Calculated properties

glassy La$_{2}$Si$_{2}$O$_{7}$, reaction Si-O + H2 → Si-H + H-O of one molecule with one Si-O bond, reacted structure, one 1.63 Å bond chosen as representative, attacked Si (4 O), leaving O (1 Si, 2 La, at 103° and 134° to the bond) by r²SCAN+rVV10 (remark: a learned potential made the glass; other bonds change too) => Si–O distance for the scissile bond (attacked to departing atom) 3.00 Å, internuclear distance r between the target silicon and the molecule's hydrogen atom that attacks it 1.48 Å, distance between the attacking H of the molecule and the transferred H 2.13 Å, O(leaving)–H(transferred) distance 0.98 Å
GaN(10$\bar{1}$0) with every surface Ga capped by one NH$_{2}$ and every surface N by one H, reaction NH2* + H2O2 → OOH* + NH3 (surface group's replacement), cell area 0.99 nm² by transition-state theory on rev-vdW-DF2//r²SCAN+rVV10 (remark: not checked against measurements) => log10 reaction rate (s⁻¹ per free site, from the gas, 1 Torr, 100 °C) -0.5, log10 reaction rate (s⁻¹ per free site, from the gas, 1 Torr, 200 °C) -0.3, log10 reaction rate (s⁻¹ per free site, from the gas, 1 Torr, 300 °C) -0.2, log10 reaction rate (s⁻¹ per free site, from the gas, 1 Torr, 400 °C) -0.1, log10 of the rate constant (s⁻¹) for reaction from the adsorbed state at 100 °C 1.0, log10 of the rate constant (s⁻¹) for reaction from the adsorbed state at 200 °C 3.4
monoclinic ZrO$_{2}$, zirconium-site scandium next to interstitial hydrogen, charge +1, spin 1/2, about C1 symmetry, nucleus: Sc with 7 O at 2.11 to 2.27 Å and 1 H at 2.28 Å, part of the defect, 2.27 Å from the atom with the most spin by DD-PBE0 on HSE06 geometries (remark: not checked against measurements; a lower, rearranged state exists) => e²qQ/h of ⁴⁵Sc 9.70 MHz
Ti$_{3}$SiC$_{2}$ (P6$_{3}$/mmc, No. 194), Pd$_{\mathrm{i}}$ migration by optB86b-vdW on r²SCAN geometries (remark: not checked against measurements) => E$_{m}$ in the (001) plane 0.18 eV, highest saddle-point energy along the Pd diffusion path relative to bulk Pd 0.80 eV
amorphous MgAl2O4, one H2O molecule, at one cell's bottleneck, centred 1.65 Å from the nearest atom of the undisturbed glass, closest contact H to O 1.27 Å by r²SCAN+rVV10 (remark: not checked against measurements; a learned potential made the glass; bonds of the glass change; for the intact gas, which may also react with the glass; the gas reacts beyond the saddle) => percolation barrier for permeation through the glass, measured from the free gas 1.96 eV, migration barrier from the lowest-energy site to the highest saddle point on the most favorable path through the glass 2.48 eV, ΔZPE (permeation barrier) 0.10 eV
H-terminated Si(001)-(2×1) except at the reaction site, reaction GeH3SiH3(g) → GeH3* + SiH3* (dissociative adsorption) at neighbouring atoms of two dimers in one row (bare Si and bare Si), 2.36 nm² supercell by rev-vdW-DF2//r²SCAN+rVV10 (remark: r2SCAN+rVV10 missed its lab check on barriers; other bonds change too; the product isn't quite the equation's) => reverse activation energy 1.13 eV
first transition state in the aqueous cleavage of the Si-O bond of Si(NH2)(OH)2-OSiH3 (a cluster model of silicon oxynitride) by HF with HCl, 3 further explicit waters, etchant at 1 mol/L, its parts already together, associative path; at this point: Si-F forms by ωB97M-V/SMD//B3LYP-D4 => WBI of the Si–O bond to the leaving group 0.75, partial charge on the central Si from IAO population analysis 1.92 e, intrinsic atomic orbital (IAO) charge of the departing oxygen -1.01 e, Wiberg bond index of the forming Si–F bond 0.14
gaseous ZnEt(iBu), name: ethyl(isobutyl)zinc by G0W0@ωB97X-D3(BJ)//ωB97X-D3(BJ) (remark: not checked against measurements) => binding energy of occupied level 2, counted from the highest, with levels of like energy grouped 10.6 eV, binding energy of occupied level 3, counted from the highest, with levels of like energy grouped 11.6 eV, binding energy of occupied level 4, counted from the highest, with levels of like energy grouped 12.1 eV, binding energy of occupied level 5, counted from the highest, with levels of like energy grouped 12.3 eV, binding energy of occupied level 6, counted from the highest, with levels of like energy grouped 12.5 eV, binding energy of occupied level 7, counted from the highest, with levels of like energy grouped 12.9 eV